Simulation summary

At the CCSD(T)//ωB97X-D3(BJ) level, the gas-phase dissociative electron attachment e⁻ + Ru(C2H4)(CO) → Ru(CO)⁻ + C2H4 (remark: not checked against measurements; some of this molecule's thresholds have a large triples correction; a ground state's spin is unsure; spin-contaminated) shows a thermochemical onset at 0 K of 0.31 eV.

According to r2SCAN+rVV10, Y-doped monoclinic HfO2 (P21/c) with Y on 18.8% of cation sites and charge-compensating vacancies on 4.69% of O sites (0 GPa, Hf26Y6O61 quasirandom supercell, single configuration) has a pseudocubic short-axis length of 5.171 Å, a pseudocubic lattice parameter bpc, with apc ≤ bpc ≤ cpc of 5.199 Å and a max(apc, bpc, cpc) of 5.311 Å.

At the GGA-PBEsol level, polar orthorhombic (Pca21) Hf0.75Zr0.25O2 with Sr on 6.25% of the cation sites and compensating vacancies on 3.12% of the O sites (stress-free, one quasi-random Hf23Zr7Sr2O62 cell) (remark: not checked against measurements) shows a unit-cell parameter a of 5.260 Å, a b of 5.031 Å and a c-axis length of 5.099 Å.

At the r²SCAN level, the complex formed by O in an interstitial position and O in an interstitial position in Ge (at the measured lattice, charge 0, Cs symmetry, local vibrational mode: the highest of 4, shared by the defect's O and O) shows a harmonic wavenumber of 807 cm-1, a harmonic frequency calculated in the 64-atom host supercell with one k-point of 795 cm-1 and a harmonic mode frequency ω (¹⁸O/¹⁸O defect instead of ¹⁶O/¹⁶O) of 765 cm-1.

According to LAK on r2SCAN geometries, an O atom (bonded to 2 In, 1 Ga and 1 Zn; to 2 In and 1 Ga without the defect; 2.10 Å from the defect) at an O vacancy holding two H (charge 0; as two H on metals; the missing O was bonded to 2 In and 1 Zn; nearest metals In at 2.0 Å, In at 2.1 Å, Zn at 2.2 Å, Ga at 2.9 Å and Zn at 3.3 Å) in amorphous InGaZnO4 quenched at 3 K/ps (remark: such values missed their lab check; a learned potential made the glass) has an electric quadrupole coupling constant C_Q of the O-17 nucleus of 1.86 MHz.

According to LAK on r2SCAN geometries, a Zn atom (bonded to 4 O; 3.67 Å from the defect) at interstitial H (charge -1; as H on metal; nearest metals Zn at 1.6 Å, In at 2.2 Å, Ga at 2.2 Å, Ga at 3.3 Å and Zn at 3.6 Å) in amorphous In-Ga-Zn oxide (In:Ga:Zn = 1:2:1) (remark: such values missed their lab check; a learned potential made the glass; usually not the lowest form at this charge; includes a lasting rearrangement of the glass) has a ⁶⁷Zn quadrupole coupling C_Q (eQV_zz/h) of 27.7 MHz.

At the PBE0-D3(BJ) level, the gas-phase reaction Ga(NMe2)3 + H2O → Ga(NMe2)2(OH) + HNMe2 shows an imaginary frequency of the transition state (absolute value) of 838 cm-1, an O-H distance of the breaking bond at the TS of 1.143 Å, a Ga-N distance of the breaking bond at the TS of 1.965 Å, a forming N-H bond length in the transition state of 1.396 Å and a forming Ga-O bond length in the transition state of 2.073 Å.

According to r2SCAN-D4//rev-vdW-DF2, the sublimation Mn2(CO)10(s) → Mn2(CO)10(g) (molecular crystal, space group C2/c, 2 formula units per primitive cell) (remark: the same calculation in rev-vdW-DF2 missed its lab check on differences between like compounds) has an electronic sublimation energy (no vibrational corrections) of 88.1 kJ mol⁻¹, an enthalpy of sublimation at 298 K of 83.3 kJ mol⁻¹ and a D4 term of the sublimation energy excluding zero-point and thermal effects of 60.1 kJ mol⁻¹.

According to CCSD(T)//ωB97X-D3(BJ), the gas-phase dissociative ionization e⁻ + GeClBr3 → GeClBr2 + Br⁺ + 2 e⁻ (remark: not checked against measurements) has a thermochemical onset at 0 K of 14.80 eV.

According to RPBE ΔSCF on r2SCAN+rVV10 geometries, a C atom (bonded to 3 H and C; 3.8 Å above the adsorbate-free surface's top heavy atom) of intact adsorbed acetylacetone (enol) on Mo(110)-(2×1)-O (θ = 1/2, 3-fold hollow sites) (at a coverage of 0.89/nm²) (remark: not checked against measurements; at best metastable, as a reacted form is lower; the hole is probably overscreened in this small cell) has a core-level C 1s binding-energy shift (relative to C bonded to 3 H and C in gaseous Hacac, 1.49 Å from its heavy neighbour, after adding the adsorbate-free surface's work function) of -0.57 eV.

According to r2SCAN+rVV10, indium-doped HfO2 in the polar Pca2_1 phase, In on 18.8% of cation sites with compensating V_O on 4.69% of O sites (zero stress, single Hf26In6O61 SQS, single domain, axis 1 ∥ long axis, axis 3 ∥ P (fluorite reference)) (remark: not checked against measurements; functionals disagree widely) has a piezoelectric charge coefficient (d33) of 1.1 pm/V and a clamped-film piezoelectric coefficient d33,f along c of 0.85 pm/V.

At the RPBE on r2SCAN+rVV10 geometries level, one W adatom on free-standing monolayer 1H-MoS2 with one Mo replaced by Nb (remark: the same calculation in r2SCAN+rVV10 missed its lab check; the path crosses beside the opening) shows a saddle-point energy for permeation relative to the free atom of -0.89 eV and an ETS for penetration vs. adatom on the pristine sheet of 0.42 eV.

According to HSE, the complex formed by a C-for-O substitution and H in an interstitial position in monoclinic HfO2 (lowest-energy structure taken separately for each charge) (remark: not checked against measurements) has a change in defect formation energy at -1.5% volumetric strain under hydrostatic deformation, charge state -1, Fermi level at the VBM of 135 meV, a change in defect formation energy at +1.5% volumetric strain under hydrostatic deformation, charge state -1, Fermi level at the VBM of -113 meV, a formation energy at -2% (001) biaxial strain relative to the unstrained crystal, charge state -1, Fermi level at the valence band maximum of 241 meV, a formation energy at +2% (001) biaxial strain relative to the unstrained crystal, charge state -1, Fermi level at the valence band maximum of -174 meV, a change in defect formation energy at -1% strain under uniaxial stress along [100], charge state -1, Fermi level at the VBM of 53 meV and a change in defect formation energy at +1% strain under uniaxial stress along [100], charge state -1, Fermi level at the VBM of -49 meV.

According to r2SCAN-D4//ωB97X-D3(BJ), the gas-phase reaction Ru(C2H5)Cp(CO)2 + cyclo[NHSiH2NHSiH2] → Ru(cyclo[NSiH2NHSiH2])Cp(CO)2 + C2H6 (second reactant: a molecular model of a silazane ring of two Si; surface modeled: silicon nitride) (remark: not checked against measurements; a structure keeps a stray imaginary mode) has a reaction enthalpy ΔHr (298 K) of 1.7 kJ mol⁻¹.

According to HSE06 on r2SCAN geometries, an O atom (bonded to 2 In and 1 Ga; 3.31 Å from the defect) at an O vacancy (charge 0; the missing O was bonded to 3 In and 1 Ga; nearest metals In at 1.4 Å, Ga at 2.1 Å, In at 2.3 Å, In at 2.6 Å and Zn at 3.3 Å) in amorphous In-Ga-Zn oxide (In:Ga:Zn = 3:2:1) (remark: such values missed their lab check; a learned potential made the glass; it may ionize in a larger cell) has an electric quadrupole coupling constant C_Q of the O-17 nucleus of 5.87 MHz.

According to r2SCAN + T-matrix and Boltzmann transport, C on Ga's site in zinc-blende GaP (space group F-43m) (charge -1, C relaxed off the site, no free-carrier scattering, 1e20 defects/cm³) (remark: this method missed its lab check on dopants that give free carriers; the defect's scattering is probably a little low) has a lattice thermal conductivity κL at 300 K including only the force-constant perturbation of the defect of 42.0 W m⁻¹ K⁻¹.